DFT results

(001)-oriented Br2 Cd1 Cl2 Rb2 surface (space group I4/mmm), 8.4 Å thick film by r²SCAN+D4 → electron affinity 2.7 eV
Au2 Bi3 Cu4 Sn3 (space group P3m1), B(i)^{0} center, supercell of 36 atoms by MS-B86bl → DOS near EF (about ±0.4 eV) 0.374 states/eV per atom
MgY2 (space group P4/mmm), Zr substituting for Y (13-fold site), 1 in 16 by r2SCAN → DOS near EF (about ±0.4 eV) 1.191 states/eV per atom
In6Al2N5P3 (space group Cm), neutral N interstitial, 32-atom cell by r2SCAN → DOS near EF (about ±0.4 eV) 0.110 states/eV per atom
(010)-oriented As1 Sc3 Se2 surface (space group C2/m), 11.5 Å thick film by PBEsol → γ_surf 1.3 J/m²
Pd2In (space group Pnma) by HSE12s → computed Eg 0.0 eV
Mn1 Rb2 Se2 (space group Ibam), Fe(Mn) center, substituted fraction x = 1/6 by r²SCAN+rVV10 (remark: not the ground state) → computed largest gap near EF 0.844 eV, computed gap between the highest occupied and lowest unoccupied levels 0.844 eV
GaAl3P3As (space group P3m1), (11-20) surface, 3.9 Å film by HSE06 → computed smallest direct gap 3.011 eV